Simulation summary

## Ni$_{7}$Co in Fm$\bar{3}$m, no. 225
AM05 results
remark: doubtful: it includes the strain energy of another functional's geometry
heat of formation: 0.0 eV atom⁻¹

## Sn$_{2}$AuNi$_{3}$ in P6/mmm, no. 191, in the Ni$_{3}$InSn$_{2}$ lattice
PBEsol+DMFT results
largest persistent d-electron local moment in the paramagnet: 0.109 Bohr magnetons
highest instantaneous on-site magnetic moment of the d electrons: 0.977 Bohr magnetons
quasiparticle mass enhancement 1/Z: 1.440